Simulation summary

r2SCAN with HSE06 band edges gives Ba on Zn's site in MgZnO2 [Pmc21] (an ordered alloy, in the growth that favours it most, with chemical potentials relative to the elements of -4.66 eV for Ba and -2.18 eV for Zn) (remark: the host itself is unstable; the chemical potentials are unsure; not converged with the cell's size; not checked against measurements) a formation energy with Fermi level at valence band top (charge 0) of 1.96 eV and a formation energy with Fermi level in mid gap of 1.96 eV.
r2SCAN with HSE06 band edges predicts that substitutional Pb on the Zn site (Pb_Zn) in sphalerite zinc monoselenide (dopant-favourable growth limit, (Δμ_Pb, Δμ_Zn) = (-1.34, -1.7) eV with respect to the elements) (remark: not checked against measurements) has a formation energy with Fermi level at valence band top (charge +2) of 0.19 eV, a formation energy with Fermi level at valence band top (charge +1) of 0.55 eV, a formation energy with Fermi level at valence band top (charge 0) of 1.50 eV and a formation energy with Fermi level in mid gap of 1.50 eV.